DFT results

gas-to-solid reaction forming one MoSi2(s) from MoCl5(g) and 13/12 Si3H8(g), with 5/4 SiCl4(g) and 13/3 H2(g) as by-products / ωB97M(2) with measured sublimation enthalpies and rev-vdW-DF2's formation energy of the solid (remark: the same calculation in ωB97M-V missed its lab check) / reaction enthalpy at 298 K -6.74 eV
α-aluminium fluoride (R-3c, rhombohedral), As atom occupying a F lattice site (As_F) / DD-RSH-CAM (remark: the host's gap may be too wide) / transition level above valence band (+4/+2) 6.72 eV / transition level below conduction band (+4/+2) 8.80 eV / transition level above valence band (+2/+1) 7.74 eV / transition level below conduction band (+2/+1) 7.78 eV / transition level above valence band (+1/0) 8.65 eV / transition level below conduction band (+1/0) 6.86 eV
aqueous [Ru(C2H4NO2)(H2O)4]⁺, octahedral, singlet, ligand bound by 1 amine N and 1 carboxyl O; ligand, in any protonation state: glycinate / B3LYP-D4/C-PCM with no outer waters / bond length from Ru to the ligand's carboxyl O 2.077 Å / bond length from Ru to the ligand's amine N 2.088 Å / shortest bond length from Ru to water 2.144 Å / longest bond length from Ru to water 2.192 Å
free pair of neutral silicon and copper atoms, lowest potential curve found, separated-atom asymptote set to zero / scalar-relativistic r2SCAN (remark: not checked against measurements) / interaction energy (1.8 Å apart) -1.518 eV / interaction energy (2 Å apart) -2.469 eV
cubic diamond (carbon), B–B complex (B_C–B_C), lowest formation energy configuration for each q / HSE06 / relaxation volume (charge 0) 4.3 Å³ / slope of the formation energy with tensile biaxial strain in the (001) plane (charge 0) -223 meV/% / slope of the formation energy with tensile strain under uniaxial stress along [110] (charge 0, minimum over orientations) -137 meV/% / slope of the formation energy with tensile strain under uniaxial stress along [110] (charge 0, maximum over orientations) -84 meV/%
amorphous indium zinc oxide with an atomic In:Zn ratio of 1:3, In atom (with a share of the trapped electrons; neighbours O at 2.07, 2.12, 2.15 and 2.21 Å; nearest metal Zn at 2.84 Å; 2.03 Å from the defect) at an O vacancy (charge 0; the missing O was bonded to 2 In and 2 Zn; nearest metals Zn at 1.6 Å, In at 2.0 Å, Zn at 2.2 Å, In at 2.6 Å and Zn at 2.7 Å) / HSE06 ΔSCF on r2SCAN geometries (remark: not checked against measurements; a learned potential made the glass; it may ionize in a larger cell) / core-level In 3d binding-energy shift (relative to its element's mean in the defect-free film) -0.43 eV
4H-silicon carbide, B atom occupying a C lattice site (B_C), 4H polytype, -1 charge state, C site with 4 Si neighbors at 1.89 Å / r2SCAN / Bader charge of Si (mean over 4 atoms 1.9 Å from the defect's centre) 2.55 e / Bader charge of C (mean over 11 atoms 3.1 Å from the defect's centre) -2.74 e
atomic cobalt adsorbed as a layer on Si-terminated CoSi2(111), supercell area of 1.12 nm² / r2SCAN+rVV10//rev-vdW-DF2 (remark: not checked against measurements; lies above a mixture of thinner and denser layers in rev-vdW-DF2) / mean formation energy per adsorbate (10.8 per nm², against Co(s)) 0.36 eV
orthorhombic Zr2Ni3Si4 (zirconium nickel silicide) (Cmce, orthorhombic), structure optimized with r2SCAN, axes chosen so that b > c > a / r2SCAN / ballistic conductance per area (across the (001) plane) 0.377 ×10¹⁵ S/m² / ballistic conductance per area (across the (100) plane) 0.437 ×10¹⁵ S/m² / ballistic conductance per area (across the (010) plane) 0.244 ×10¹⁵ S/m² / ballistic conductance per area (across the (110) plane) 0.427 ×10¹⁵ S/m² / ballistic conductance per area (across the (101) plane) 0.417 ×10¹⁵ S/m² / ballistic conductance per area (across the (011) plane) 0.359 ×10¹⁵ S/m²
AlF2(ads) → AlF(ads) + F(ads) on the Ru(0001) surface / r2SCAN+rVV10//rev-vdW-DF2 (remark: the same calculation in rev-vdW-DF2 missed its lab check) / activation barrier from the adsorbed reactant 1.01 eV
amorphous BN (sp²-bonded) containing one interstitial Na atom, net charge +1, mean of the cells / HSE06 on r2SCAN geometries (remark: not checked against measurements; the glass is a bond-switching model) / barrier to migrate 10 Å from its lowest site 1.57 eV
gas-phase dissociative ionization e⁻ + WF5(NEtMe) → WF4(NEtMe) + F⁺ + 2 e⁻ / ωB97M-V//ωB97X-D3(BJ) (remark: not checked against measurements) / thermochemical threshold energy at 0 K 21.79 eV
clean (110) surface of tungsten, reaction Mo(C6H6)2 → Mo(C6H6)* + C6H6* at a full inhibitor layer of butanethiol (bound by BuSH → C4H9* + S* + ½ H2; 2.7 per nm²), surface cell area 1.48 nm² / optB88-vdW//r2SCAN+rVV10 (remark: not checked against measurements; a structure isn't fully relaxed; from a constrained structure, not a true saddle; the inhibitors move aside, over an unknown barrier) / transition-state energy (relative to the separated reactants) 1.20 eV / shift of the transition-state energy by the inhibitor (inhibited less uninhibited surface, each at its best site) 3.98 eV
H-occupied O vacancy in amorphous Ga-Zn oxide with Ga:Zn = 1:2 / DD-PBE0 (remark: a learned potential made the glass; not checked against measurements) / standard deviation over sites of the reaction energy per H of filling the vacancy from H2 gas (charge 0 when empty and +1 when filled, Fermi level at the conduction band minimum) 0.28 eV / standard deviation over sites of the reaction energy per H of filling the vacancy from H2 gas (charge +2 when empty and +1 when filled, Fermi level at the conduction band minimum) 0.39 eV
(0001)-oriented β-Si3N4 with surface concentrations of 6.0 × 10¹⁴ NH2/cm² and 6.0 × 10¹⁴ NH/cm², C atom (in C12H30HfN3; bonded to 2 H, N and C; one of 6 alike) of the adsorbed product of the step N-H* + Hf(NEt2)4 → N-Hf(NEt2)3* + HNEt2, surface concentration Γ = 0.67 nm⁻² / r2SCAN+rVV10 (remark: the product may have lower forms) / bond length C-H 1.10 Å / bond length C-N 1.46 Å / bond length C-C 1.53 Å / height above the adsorbate-free surface's top heavy atom 2.9 Å
low-density amorphous structure of InGaZnO4 at 5.53 grams per cubic centimetre, In atom (with a share of the trapped electrons; neighbours O at 2.16, 2.23, 2.28 and 2.42 Å; nearest metal In at 2.86 Å; 3.99 Å from the defect) at interstitial H (charge -1; as a hydroxyl; nearest metals Zn at 2.5 Å, Zn at 2.5 Å, In at 2.6 Å, Ga at 2.7 Å and Ga at 2.9 Å) / LAK on r2SCAN geometries (remark: such values missed their lab check, which had only other elements; a learned potential made the glass; metals trap two of the electrons, and in HSE06 such forms are almost never as stable as charge +1; the sign means little, as η is near 1) / quadrupole coupling C_Q of ¹¹⁵In -240 MHz / field-gradient asymmetry η 0.98
gas-phase dissociation OsMe4⁺ → OsMe3⁺ + CH3 / ωB97M-V//ωB97X-D3(BJ) (remark: not checked against measurements) / dissociation energy at 0 K 2.88 eV
first saddle point on the reaction path for Si–O bond rupture by HF in water-solvated Si(OH)F2-OSiH3 (cluster model for SiO2), 3 further explicit waters, etchant at 1 mol/L, associative path; at this point: Si-F forms and 2 H transfers / ωB97M-V/SMD//B3LYP-D4 / Si-O Wiberg bond order (bond to the leaving group) 0.76 / intrinsic atomic orbital charge on the central Si 2.03 e / intrinsic atomic orbital charge on the leaving O -1.01 e / Si-F Wiberg bond order (forming bond) 0.18
orthorhombic BaNi2Si2 (barium nickel silicide) (Cmcm, orthorhombic), r2SCAN cell and atomic positions, with c > a > b / PBEsol + Boltzmann transport with a constant mean free path (remark: not checked against measurements) / transverse orbital magnetoresistance Δρ/ρ (averaged over three axes, with field times mean free path at 100 T nm) 1.1 % / transverse orbital magnetoresistance Δρ/ρ (averaged over three axes, with field times mean free path at 1000 T nm) 18 % / longitudinal orbital magnetoresistance Δρ/ρ (averaged over three axes, with field times mean free path at 100 T nm) 0.49 % / longitudinal orbital magnetoresistance Δρ/ρ (averaged over three axes, with field times mean free path at 1000 T nm) 6.9 %
AlN in the flat-layer P6_3/mmc-type hexagonal structure (planarity imposed), 25% of cation sites occupied by Sc, pinned to the wurtzite polymorph's (0001) surface mesh, biaxial in-plane strain of +2%, cation disorder from a single Al36Sc12N48 SQS / LDA (remark: not checked against measurements) / lattice constant a 3.267 Å / lattice constant c 4.315 Å
reaction Ti(N(CH3)2)2(NH)* → Ti(N(CH3)2)2N* + H* on N/Ti-terminated TiN(100) / harmonic transition-state theory on RPBE//rev-vdW-DF2 / log10 of the forward rate constant in s⁻¹ (200 °C) 0.1 / log10 of the forward rate constant in s⁻¹ (300 °C) 2.2 / log10 of the forward rate constant in s⁻¹ (400 °C) 3.7 / log10 of the backward rate constant in s⁻¹ (300 °C, per site at unit coverages) 7.3
diamond cubic Si (Fd-3m), Zn on Si's site next to Zn on Si's site, charge +1, spin 1/2, about C2h symmetry, nucleus: Si with 4 Si at 2.35 to 2.36 Å, 5.9 Å from the atom with the most spin, mean of 4 alike / HSE06 (remark: probably depends on the cell's size; sensitive to the k-mesh) / net spin on the atom (in its Voronoi cell) 0.007 electrons / net p spin on the atom (in its PAW sphere) 0.004 electrons
amorphous gallium zinc oxide with an atomic Ga:Zn ratio of 1:5, Zn atom (neighbours O at 1.89, 1.99 and 2.08 Å; H at 1.56 Å; nearest metal Zn at 2.80 Å; 1.56 Å from the defect) at an O vacancy holding one H (charge -1; as H on metal; the missing O was bonded to 4 Zn; nearest metals Zn at 1.7 Å, Zn at 2.1 Å, Zn at 2.2 Å, Zn at 2.7 Å and Ga at 3.1 Å) / r2SCAN (remark: such values missed their lab check; a learned potential made the glass; it may ionize in a larger cell; metals trap two of the electrons, and in HSE06 such forms are almost never as stable as charge +1) / quadrupole coupling C_Q of ⁶⁷Zn -25.5 MHz / field-gradient asymmetry η 0.40
free pair of neutral niobium and iodine atoms, lowest-lying electronic state obtained / scalar-relativistic r2SCAN / energy of the next electron configuration found above the lowest (1.4 Å apart) 0.09 eV / energy of the next electron configuration found above the lowest (1.5 Å apart) 0.32 eV / energy of the next electron configuration found above the lowest (1.6 Å apart) 0.28 eV / energy of the next electron configuration found above the lowest (1.8 Å apart) 0.05 eV / energy of the next electron configuration found above the lowest (2 Å apart) 0.46 eV / energy of the next electron configuration found above the lowest (2.2 Å apart) 0.37 eV